Formula & Space group & Case & Theory & Remark & Result \\
\hline
NbAs & Fm-3m & - & WC & - & D(E) averaged from about 0.2 eV below to about 0.2 eV above E$_F$ 0.919 states/eV per atom; mean Fermi speed 5.179 10⁵ m/s \\
IrPt$_3$Si$_4$ & Pm & -3% uniaxial strain along [001] & DFT (PBE) & - & D(E) averaged from about 0.2 eV below to about 0.2 eV above E$_F$ 0.232 states/eV per atom; strain energy E$_s$ 9.325 meV atom⁻¹; uniaxial normal stress (compression negative) -6.487 GPa \\
HfNbSeSTe$_2$ & - & 2D slab & DFT (PBEsol) & doubtful & D(E) averaged from about 0.2 eV below to about 0.2 eV above E$_F$ 0.654 states/eV per atom \\
CoB & Pnma & - & LDA (VWN) & doubtful & D(E) averaged from about 0.2 eV below to about 0.2 eV above E$_F$ 0.170 states/eV per atom \\
Cd$_3$Y$_2$In$_3$ & P$\bar{6}$m2 & - & DFT (PBEsol) & - & D(E) averaged from about 0.2 eV below to about 0.2 eV above E$_F$ 0.563 states/eV per atom \\
Ag$_5$In$_4$Sn & Cm & +1% biaxial strain in the (010) plane & r2SCAN meta-GGA & - & D(E) averaged from about 0.2 eV below to about 0.2 eV above E$_F$ 0.315 states/eV per atom; average in-plane stress (tensile positive) 0.790 GPa \\
HfZr2Se6 & I4/mmm & - & SCAN & doubtful & D(E) averaged from about 0.2 eV below to about 0.2 eV above E$_F$ 0.239 states/eV per atom \\
TiMo$_3$ & Cmmm & - & r2SCAN meta-GGA & - & D(E) averaged from about 0.2 eV below to about 0.2 eV above E$_F$ 0.837 states/eV per atom; mean Fermi speed 4.493 10⁵ m/s \\